Calculated properties

low quartz (silicon dioxide), Cd_Si, charge-state-specific ground-state geometry by DD-r2SCAN (remark: a doubtful state; depends on the cell's size; not checked against measurements) => pressure dependence of the (0/-1) level above E_V, d(E_T − E_V)/dP 175 meV/GPa, pressure derivative of the (0/-1) level depth below the conduction-band minimum -46 meV/GPa
indium gallium zinc oxide [P2/m], Vac_Zn-Hf_In associate, Ga and Zn ordered in rows, charge 0, spin 1/2, on the In site with 6 O at a mean 2.19 Å, about C1 symmetry, nucleus: Hf with 7 O at 2.00 to 2.44 Å, part of the defect, 4.31 Å from the atom with the most spin by DFT-HSE06 (remark: this charge is never the stable one; the isotropic part lacks core polarization) => ¹⁷⁷Hf A-tensor eigenvalue of smallest magnitude -0.14 MHz, ¹⁷⁷Hf HFC principal value A_ii (second largest in magnitude) -0.36 MHz, largest-magnitude principal value of the ¹⁷⁷Hf hyperfine tensor -0.43 MHz